According to r2SCAN+rVV10, PtLiRbBr₆ [P312] has a Pt–Br nearest-neighbor distance of 2.48 Å, a Li–Br nearest-neighbor distance of 2.66 Å and a Rb–Br nearest-neighbor distance of 3.37 Å.
According to r2SCAN+rVV10, AuLaSrTe₃ [P2₁/m] has an Au–Te nearest-neighbor distance of 2.81 Å, a La–Te nearest-neighbor distance of 3.13 Å and a Sr–Te nearest-neighbor distance of 3.33 Å.
At the r2SCAN+rVV10 level, PaAc₂Rb₂S₆ [C2/m] shows a Pa–S nearest-neighbor distance of 2.74 Å, an Ac–S nearest-neighbor distance of 2.97 Å and a Rb–S nearest-neighbor distance of 3.36 Å.
At the DFT-r2SCAN level, MnZrSe3 [C2/m] shows a Mn–Se nearest-neighbor distance of 2.65 Å and a Zr–Se nearest-neighbor distance of 2.68 Å.